(111)-oriented L21 AlHfNi2 surface, spin polarisation off; r2SCAN; surface energy 2.28 J/m2